Computed values

monoclinic CoSr3C3P2N in Pm | LDA (remark: doubtful: it includes the strain energy of another functional's geometry) | energy relative to the composition-weighted average of Sr3CoC3N3 and Sr3CoC3P3 in their P63/m forms 12.44 meV per atom